monoclinic BaSrC2O6 (Pm) by PBEsol -> average electronic part of the relative permittivity 2.823, directionally averaged long-wavelength refractive index 1.680
Ag2AlBTe4 (I-4) by PBEsol (remark: doubtful) -> average electronic part of the relative permittivity 10.50, directionally averaged long-wavelength refractive index 3.240
orthorhombic FrCs3I4 (Cmmm), using the FrCs3Br4 cell parameters by N12 -> average electronic part of the relative permittivity 3.044, directionally averaged long-wavelength refractive index 1.745
tetragonal In2CS (I-42d) by r2SCAN (remark: doubtful) -> average electronic part of the relative permittivity 8.166, directionally averaged long-wavelength refractive index 2.858
trigonal B6Sb5P (P31m), sheared by +4.5% between the [11-20] and [0001] axes by PBEsol (remark: doubtful) -> average electronic part of the relative permittivity 11.27, directionally averaged long-wavelength refractive index 3.357
trigonal Sn4Zn2S3Se3 (P3m1) by GAM (remark: doubtful) -> average electronic part of the relative permittivity 6.299, directionally averaged long-wavelength refractive index 2.510
rhombohedral Rb5CuSbAs (R3m) by PBEsol (remark: doubtful) -> average electronic part of the relative permittivity 6.768, directionally averaged long-wavelength refractive index 2.602
triclinic NaAlSnTe3Se (P1) by r2SCAN -> average electronic part of the relative permittivity 6.157, directionally averaged long-wavelength refractive index 2.481